r2SCAN gives tetragonal C₂CuNa [No. 123] a me* of 0.34 m_e.
LDA gives cubic AlCs₂H₆Na [No. 225] an εs of 9.